DFT results

Q: What does DFT (LDA) give for nitrogen (No. 71) (external pressure of 1.5 GPa) (remark: doubtful: it relaxed to a cell whose proportions differ from the given one's by over 8%)?
A: The mean atomic volume is 14.4 A^3/atom.